DFT results

When MoH2Cp2 adsorbed on Mo(111) is calculated with rev-vdW-DF2 (remark: some starts fell apart, so it may be short-lived), the ΔZPE of adsorption is -0.17 eV, the net Bader charge of the adsorbate is -1.44 e, the work function shift on adsorption at 1 adsorbate per 1.55 nm² is -0.66 eV and the largest harmonic frequency of the adsorbed species is 3150 cm⁻¹. We ran optB88-vdW//rev-vdW-DF2 on Si-terminated PtSi(011) slab (axes b < a < c) carrying adsorbed C2H2 (remark: the same calculation in rev-vdW-DF2 missed its lab check) and found that its binding energy to the surface (negative if bound) is -2.25 eV and its formation energy with CH4(g) and H2(g) as reference states is 2.18 eV. When the gas-phase reaction BCl3(NMe3) → BCl3 + NMe3 is calculated with a collision-limit estimate on PBE0-D3(BJ) (remark: not checked against measurements), the common logarithm of an upper bound on the high-pressure-limit rate constant in s⁻¹ at 200 °C is 5.4, the common logarithm of an upper bound on the high-pressure-limit rate constant in s⁻¹ at 300 °C is 7.7 and the common logarithm of an upper bound on the high-pressure-limit rate constant in s⁻¹ at 400 °C is 9.4. When the aqueous oxidation of the Si-Si bond of SiH2(OH)-SiH2BH3⁻ (a cluster model of boron-doped silicon) by H2O2 (microsolvated by 3 additional H2O, c(etchant) = 1 mol/L, oxidation in multiple steps) is calculated with ωB97M-V/SMD//B3LYP-D4 (remark: this method missed its lab check), the ΔG(separated reactants → reactant complex) at 25 °C is 21.4 kJ mol⁻¹, the Gibbs activation energy ΔG‡ of TS1 measured from the separate reactants (3 H transfers with formation of the Si-O bond, 25 °C) is 107.5 kJ mol⁻¹, the G(adduct intermediate) − G(separated reactants) at 25 °C is 96.6 kJ mol⁻¹, the Gibbs free energy of TS2 (Si–O bond formation, Si–Si and O–O bond cleavage, 3 H transfers) relative to the separated reactants at 25 °C is 124.4 kJ mol⁻¹ and the ΔG of the product complex vs. separated reactants (25 °C) is -517.4 kJ mol⁻¹. We ran ωB97M-V//ωB97X-D3(BJ) on gaseous Ru(CO)2(NH3) (name: amminedicarbonylruthenium) (remark: not checked against measurements) and found that its vertical ionization energy is 6.61 eV, its EA_vert is 0.31 eV, its electron affinity E(optimized neutral) − E(optimized anion) is 0.46 eV and its vertical detachment energy (VDE) of the anion is 0.57 eV. When an Al atom (bonded to 3 H and N) of gaseous trihydrido(trimethylamine)aluminium (AlH3(NMe3)) (single molecule in vacuum) is calculated with HSE06 ΔSCF on r2SCAN+rVV10 geometries (remark: its lab check passed, but lacked some of these elements), the aluminum 2p3/2 core-electron binding energy shift (ΔCEBE) from Al bonded to 3 Cl in gaseous AlCl3 is -4.22 eV. When a Hf atom (bonded to 4 Cl, and to 2 O of the surface) of intact adsorbed HfCl4 on hydroxylated monoclinic HfO2(-111) surface (2.3 terminal OH/nm², 2.3 bridging OH/nm²) (adsorbed at a surface density of 0.76 × 10¹⁴ per cm²) is calculated with r2SCAN ΔSCF on r2SCAN+rVV10 geometries (remark: its lab check passed, but had no case like this; partly dissociated, with a bond stretched by over 18%; its calibration, in a metal, may not carry over; at best metastable, as a reacted form is lower; a bond of the surface opens; less sure for a transition metal in a compound), the Hf 4f7/2 binding energy (referenced to the vacuum level of the adsorbate-free surface, calibrated to one measured line) is 22.01 eV. When a Ge atom (bonded to 4 F) of gaseous germanium tetrafluoride (GeF4) (single molecule in vacuum) is calculated with HSE06 ΔSCF on r2SCAN+rVV10 geometries (remark: a 3p hole stands in for the 3d one), the Ge 3d5/2 BE (vs. E_vac, one-point calibration to experiment) is 41.25 eV and the germanium 3d5/2 core-electron binding energy shift (ΔCEBE) from Ge bonded to 4 H in gaseous GeH4 is 4.40 eV. When the gas-phase ion-pair formation e⁻ + SiHClI2 → SiClI2⁺ + H⁻ + e⁻ is calculated with r2SCAN-D4//ωB97X-D3(BJ) (remark: not checked against measurements), the 0 K thermochemical threshold energy is 10.23 eV. When the point defect Ba(Al) in zinc blende aluminum arsenide is calculated with hybrid DFT (HSE06) (remark: not checked against measurements), the upper limit of the stable charge-state range is 1 e and the minimum stable charge q_min is -1 e. When the reaction Ru(EtCp)2 → Ru(EtCp)* + EtCp* (Ru(EtCp)2 = bis(ethylcyclopentadienyl)ruthenium) at a full inhibitor layer of aniline (bound by aniline → C6H6N* + ½ H2; 2.0 per nm²), less one molecule per cell, on bare Co(0001) (1.47 nm² cell) is calculated with rev-vdW-DF2//r2SCAN+rVV10 (remark: not checked against measurements), the ΔEr for forming the adsorbed products from the non-interacting reactants is -1.48 eV. When electron-impact dissociative attachment of GeH(CF3) gas forming Ge(CF3) and H⁻ is calculated with B2GP-PLYP-D3(BJ)//ωB97X-D3(BJ) (remark: not checked against measurements), the 0 K thermochemical threshold energy is 2.34 eV. We ran ωB97X-D3(BJ) on gaseous WH(SiHCl2)Cp2 and found that its net dipole moment is 6.13 D. We ran r2SCAN+rVV10 on the reaction triazole → C2H2N3* + H* (by N-H scission, opening one of the surface's Si-N bonds; triazole = 1,2,4-triazole) on amorphous Si3N4 with 4.3×10¹⁴ cm⁻² NH2 and 4.3×10¹⁴ cm⁻² NH (supercell area of 1.16 nm²) (remark: not checked against measurements; its edge-sharing tetrahedra may be unusually reactive; one patch of a glass that a learned potential made; the slab has a lower form) and found that its ΔEr for forming the adsorbed products from the non-interacting reactants is -0.95 eV. When the reaction AsH3(g) → AsH2* + H* (dissociative adsorption) at the two atoms of one dimer (bare Si and bare Si) on clean Si(001)-(2×1) with one subsurface Sb atom just below the reaction site (surface supercell of 2.36 nm²) is calculated with rev-vdW-DF2//r2SCAN+rVV10 (remark: r2SCAN+rVV10 missed its lab check on barriers; its electronic state is in doubt), the activation barrier relative to the adsorbed state is 0.66 eV, the energy of the transition state above the separated reactants is -0.19 eV and the reverse reaction barrier is 1.86 eV. When Mg/Ti co-substituted wurtzite GaN with cation-site fractions of 12.5% Mg and 12.5% Ti (cell and ions relaxed to zero stress, single Ga36Mg6Ti6N48 SQS cell) is calculated with DFT (PBEsol) (remark: not checked against measurements), the ε11^S (static, ⊥ c) is 11.21 and the ε∥(0) for E ∥ c at fixed strain is 13.15. When the etch step *Al + *OH + HF(g) + HF(g) → *Al-F + HF(g) + H2O(g) (HF turning OH into H2O, with a second HF as the proton's relay) on amorphous Al2O3 surface with 7.2 OH nm⁻² (cell area 1.11 nm²) is calculated with r2SCAN+rVV10 (remark: not checked against measurements; one patch of a glass that a learned potential made; other bonds change too; the surface is metastable, as it has a lower form), the E_coads of both molecules before reaction (negative if bound) is -1.72 eV. When the etch step (*Ge)3GeH + HCl(g) → (*Ge)2GeHCl + *GeH (HCl breaking the Ge-Ge back bond) on Ge(111), with one H on each top Ge atom (1.25 nm² cell) is calculated with transition-state theory on r2SCAN+rVV10 (remark: this method missed its lab check on barriers), the log₁₀ of the barrier-crossing rate (s⁻¹ per free site) from the gas phase at 25 °C and 1 Torr is -23.9, the log₁₀ of the barrier-crossing rate (s⁻¹ per free site) from the gas phase at 250 °C and 1 Torr is -12.3, the log₁₀ of the barrier-crossing rate (s⁻¹ per free site) from the gas phase at 600 °C and 1 Torr is -5.9 and the log10 of the rate constant in s⁻¹ for passage from the adsorbed state through the TS at 25 °C is -17.1. We ran rev-vdW-DF2 on CH3NC(CH3)NCH adsorbed on Ru(0001) and found that its d(C_ads–Ru_surf), shortest is 2.03 Å, its d(N_ads–Ru_surf), shortest is 2.12 Å, its longest carbon-nitrogen bond length in the adsorbate is 1.46 Å and its adsorbate C–C bond length is 1.49 Å. When an O atom (neighbours Ga at 1.88 Å (which has 5 O), In at 2.14 Å (6 O), In at 2.35 Å (6 O), In at 2.50 Å (6 O)) in amorphous indium gallium oxide with an atomic In:Ga ratio of 1:1 (1 eV broadening applied, energies calibrated with the experimental ZnO peak, for defect-free quenched realization 2 after reorganising to a lower-energy structure) is calculated with LAK with a full core hole on r2SCAN geometries (remark: such values missed their lab check; a learned potential made the glass), the O K-edge XANES onset energy at σ = 0.25 Mb is 531.70 eV, the center of gravity of the O K-edge absorption from 528 to 548 eV is 538.57 eV, the O K-edge XAS peak position (1st of 3 peaks) is 533.8 eV, the hν at the 2nd of 3 O K-edge absorption maxima is 539.1 eV and the O K-edge photoabsorption peak location (no. 3 of 3) is 546.5 eV. We ran B3LYP-D4/C-PCM on Si-C bond breaking by aqueous F⁻ etchant on SiC or SiCO (both represented by the Si(OH)3-CH2SiH3 cluster) (extra explicit waters: 3, etchant: 1 M, mechanism: associative) (remark: this method missed its lab check) and found that its rise in G at 25 °C evaluated between the same two points as the ωB97M-V barrier is 160.4 kJ mol⁻¹. We ran r2SCAN+rVV10 on a short-circuited capacitor of (001)-oriented monoclinic HfO2 (space group P21/c) with (110)-oriented tungsten electrodes (8 cation planes thick, clamped to the polar phase's lattice, twofold axis a along the polar phase's long axis, bcc W strained to fit the film, abrupt single-domain model) (remark: the same calculation in HSE06 missed its lab check) and found that its interfacial EC − EF (top and bottom average) is 1.35 eV and its average p-type Schottky barrier height of the two interfaces is 3.25 eV. When the aqueous equilibrium [In(H2O)6]³⁺ + HS⁻ ⇌ [In(HS)(H2O)5]²⁺ + H2O (ligand, in any protonation state: sulfide) is calculated with ωB97M-V/SMD//B3LYP-D4 with 12 explicit outer waters plus a DLPNO-CCSD(T) correction found without them (remark: the same calculation in ωB97M-V/SMD missed its lab check; the method's mean absolute error on like measurements is 2.3 log units), the log10 of the stability constant at 25 °C is 11.0. When RP Ca2SnO4 (stress-free, space group Pbca, the ideal Ruddlesden-Popper cell's axes a ≤ b, single domain at 0 K and fixed strain) is calculated with DFT (PBEsol), the static dielectric tensor component εaa is 14.0, the static permittivity in the b direction is 14.0 and the c-axis static dielectric constant is 12.0. When the gas-phase reaction Ru(dmae)3 → Ru(dmae)2 + dmae (dmae: 2-dimethylaminoethoxo) is calculated with a collision-limit estimate on ωB97M-V//PBE0-D3(BJ) (remark: not checked against measurements; a ground state's spin is unsure), the common logarithm of an upper bound on the high-pressure-limit rate constant in s⁻¹ at 200 °C is -7.5, the common logarithm of an upper bound on the high-pressure-limit rate constant in s⁻¹ at 300 °C is -2.3 and the common logarithm of an upper bound on the high-pressure-limit rate constant in s⁻¹ at 400 °C is 1.3. When a surface O atom (bonded to H, and to Ge of the adsorbate; accepting an H bond from O, donating an H bond to O; 0.6 Å above the adsorbate-free surface's top heavy atom) beside reacted GeH2 (turned into GeH3O (with OH from the slab, on Si)) on (101) face of alpha-cristobalite SiO2 carrying 4.9 hydroxyls per square nanometre as single silanols (adsorbed at a surface density of 0.61 × 10¹⁴ per cm²) is calculated with PBEsol ΔSCF on r2SCAN+rVV10 geometries (remark: its lab check passed, but had no case like this; other products may be lower), the O 1s binding energy (referenced to the vacuum level of the adsorbate-free surface, calibrated to one measured line) is 537.60 eV and the oxygen 1s core-electron binding energy shift (ΔCEBE) from the same level in the substrate is -0.34 eV. We ran PBEsol on r2SCAN geometries on an additional nickel atom in the amorphous Ni50Zr50 matrix (relaxed from the largest voids, site-averaged) (remark: the same calculation in r2SCAN missed its lab check; a learned potential made the glass; some hops end in hardly any well; single hops understate the barrier to diffusion) and found that its migration barrier of the lowest-energy single hop, relative to its starting site is 0.72 eV. When an O atom (bonded to 1 In and 3 Zn; 3.90 Å from the defect) at an O vacancy (charge +2; the missing O was bonded to 1 Ga and 3 Zn; nearest metals Ga at 2.3 Å, Zn at 2.6 Å, Zn at 3.1 Å, Zn at 3.5 Å and Ga at 3.6 Å) in amorphous InGaZnO4 with a low mass density of 5.53 g cm⁻³ is calculated with HSE06 on r2SCAN geometries (remark: such values missed their lab check; a learned potential made the glass; the sign means little, as η is near 1), the electric quadrupole coupling constant C_Q of the O-17 nucleus is 3.41 MHz. When the gas-phase reaction HfCpEt3 → HfCpEt2 + Et is calculated with CCSD(T)//PBE0-D3(BJ) (remark: not checked against measurements), the bond strength as the dissociation enthalpy at T = 298 K is 306.8 kJ mol⁻¹. We ran DFT-LDA on tetragonal (P42/nmc) Hf0.75Zr0.25O2:Sr with Sr at a cation-site fraction of 6.25% and compensating V_O at an O-site fraction of 3.12% (cell and ions relaxed to zero stress, single Hf23Zr7Sr2O62 SQS cell) (remark: not checked against measurements; the tetragonal cell is distorted, and is tetragonal only on average) and found that its min(apc, bpc, cpc) is 5.056 Å, its bpc (apc ≤ bpc ≤ cpc) is 5.064 Å and its longest pseudocubic lattice parameter is 5.100 Å. We ran DFT (r2SCAN) on a regular In-O bond near the interface of amorphous Al2O3 on amorphous In3GaZn2O8 (1.7 Å into the amorphous In3GaZn2O8 from interface 1, total charge 0, reaction: among the atoms of In-O + HF, a step that breaks In-O, Zn-O, O-Al and O-H and forms Ga-F, In-O, In-O and O-H) (remark: one path at one site in one model; a more direct path may be much lower; only H's modes are counted; not checked against measurements) and found that its ZPE correction to the forward barrier (H) is -0.053 eV, its ΔZPE of the forward barrier for D is -0.037 eV, its ΔZPE‡_rev (H) is -0.078 eV, its ZPVE correction to the reverse reaction barrier with D is -0.055 eV, its ZPE correction to the reaction energy (H) is 0.025 eV and its ΔE_ZPE (reaction, D) is 0.018 eV. When the aqueous cleavage of the Si-N bond of Si(OH)3-NHSiF3 (a cluster model of silicon nitride) by HF2⁻ (3 further explicit waters, etchant at 1 mol/L, associative path) is calculated with ωB97M-V/SMD//B3LYP-D4 (remark: this method missed its lab check; a lower path may exist; ωB97M-V's Si-N barriers are far below those from measured etch rates), the Gibbs free energy barrier at 25 °C (largest rise from the reactants or any preceding minimum) is 72.3 kJ mol⁻¹, the log₁₀(k_TST/s⁻¹) per bond (25 °C, [etchant] = 1 M) is 0.1 and the base-10 logarithm of the second-order rate constant per bond in L/(mol·s) from the Eyring equation at 25 °C and infinite dilution is 0.1.